Computed values

r²SCAN on r²SCAN+rVV10 geometries run on free-standing (011) slab of polar orthorhombic (Pca21) HfO₂ with 8 cation layers, polarization axis c, -3% applied biaxial strain, adsorbate-free (remark: not checked against measurements; includes the effect of the field from its faces' net charge; it may have no barrier to the lower form; only metastable) finished: excess energy per surface area (mean of both faces, relative to the equally strained crystal) = 2.214 J/m², energy relative to the bulk monoclinic (P21/c) phase without strain = 757.2 meV per cation
one-shot HSE06 on r²SCAN+rVV10 orbitals and geometries run on free-standing (111) slab of polar orthorhombic (Pca21) Hf₀.₅Zr₀.₅O₂ with 5 cation layers, polar direction c, Hf/Zr/Hf/Zr plane sequence, each surface loses 4 O per 45 Å² cell and gains 2 F per O lost (remark: not checked against measurements; includes the effect of the field from its faces' net charge) finished: excess energy per surface area (mean of both faces, relative to the crystal and free HF and H2O at 0 K) = -0.773 J/m², energy relative to the bulk monoclinic (P21/c) phase and free HF and H2O at 0 K = -152.9 meV per cation, energy change from the bare film (per O replaced by 2 F, taking up HF and giving off H2O, negative if favorable) = -1.465 eV
HSE06 on r²SCAN+rVV10 geometries run on free-standing (001) slab of polar orthorhombic (Pca21) ZrO₂ with 6 cation layers, polar axis c, with 2 × (OH⁻ added on the positive face and H⁺ added on the negative face) per 27 Å² cell, faces named by its polarization as cut (remark: not checked against measurements; the film left that phase as it relaxed, and what it became depends on the search) finished: excess energy per surface area (mean of both faces, relative to the crystal and free H2O at 0 K) = 0.214 J/m², energy relative to the bulk monoclinic (P21/c) phase and free H2O at 0 K = 122.0 meV per cation